DFT results

PW91+SOC predicts that ZrTiSi2 (zirconium titanium silicide) [P2_1/m, monoclinic] has a density of states within about 0.2 eV of the Fermi energy of 0.306 states/eV per atom.

PBEsol predicts that a (0001)-oriented film of Cu (copper) (approx. thickness 15 Å, Ag instead of the outermost Cu) has a density of states within about 0.2 eV of the Fermi energy of 0.306 states/eV per atom.

r2SCAN gives the (110) CsCl-type PdAl surface (thickness t = 12.9 Å) a density of states within about 0.2 eV of the Fermi energy of 0.324 states/eV per atom.

LDA predicts that HfZr [P-6m2] has a density of states within about 0.2 eV of the Fermi energy of 0.935 states/eV per atom and an average Fermi velocity of 2.965 10⁵ m/s.

PBEsol predicts that the (11-20) surface of Si3C [R3m] (6.6 Å film) has a density of states within about 0.2 eV of the Fermi energy of 0.342 states/eV per atom.

PBE+rVV10L predicts that tetragonal ferrous sulfide has a density of states within about 0.2 eV of the Fermi energy of 0.535 states/eV per atom and an average Fermi velocity of 3.044 10⁵ m/s.

PBE gives the (11-20) TiHfCN surface [R3m, rhombohedral] (thickness t = 4.7 Å) a density of states within about 0.2 eV of the Fermi energy of 0.343 states/eV per atom.

r2SCAN predicts that the (0001) surface of dhcp Al [P63/mmc] (16.5 Å film) has a density of states within about 0.2 eV of the Fermi energy of 0.399 states/eV per atom.

PBEsol gives the (100) face of BaSi (barium monosilicide) [Cmcm, orthorhombic] (thickness t = 9.9 Å) a density of states within about 0.2 eV of the Fermi energy of 0.730 states/eV per atom.

PBEsol predicts that the (010) surface of PtNiGe2 [P21/c] (8.9 Å film) has a density of states within about 0.2 eV of the Fermi energy of 0.414 states/eV per atom.

PBE gives the (001) face of TiB (titanium monoboride) [Pnma, orthorhombic] (thickness t = 4.6 Å) a density of states within about 0.2 eV of the Fermi energy of 1.020 states/eV per atom.

PBEsol predicts that W2CoNi [Pmmm] has a density of states within about 0.2 eV of the Fermi energy of 0.683 states/eV per atom and an average Fermi velocity of 3.887 10⁵ m/s.